DFT results

We ran revTPSS on hexagonal Ru₂Si (space group P6₃/mmc) and found that its density of states within about 0.2 eV of the Fermi level is 1.321 states/eV per atom. When trigonal CFe₆N₂ (space group P3̄1m) (pressurized to 20 GPa) is calculated with rSCAN, the density of states within about 0.2 eV of the Fermi level is 0.863 states/eV per atom, the spin polarisation near the Fermi level is -56.95 % and the largest spin moment on one atom is 1.754 μB. We ran AM05 on orthorhombic B₄BiPSb₂ (space group Pmm2) and found that its density of states within about 0.2 eV of the Fermi level is 0.018 states/eV per atom. When rhombohedral HfN₅Ti₂W₂ (space group R3m) is calculated with SCAN+rVV10, the density of states within about 0.2 eV of the Fermi level is 0.462 states/eV per atom. We ran DFT (PBEsol) on orthorhombic F₃NaTa (space group Imma) (cell parameters taken from NaVF₃) (remark: doubtful: a missing or small moment may come from starting with too little spin, or none) and found that its density of states within about 0.2 eV of the Fermi level is 1.018 states/eV per atom. We ran BEEF-vdW on Cu5Zn4Pb (space group P4/mmm) and found that its density of states within about 0.2 eV of the Fermi level is 0.285 states/eV per atom. When tetragonal Bi₂O₂Pb₅ (space group P4/mmm) (cell parameters taken from Ba₅Bi₂O₂) is calculated with HSE06 hybrid DFT (remark: doubtful), the density of states within about 0.2 eV of the Fermi level is 0.104 states/eV per atom. We ran DFT-LDA on monoclinic BiP₂SbTe₆ (space group Cm) (-4.5% isotropic strain within the (100) plane) and found that its density of states within about 0.2 eV of the Fermi level is 0.046 states/eV per atom.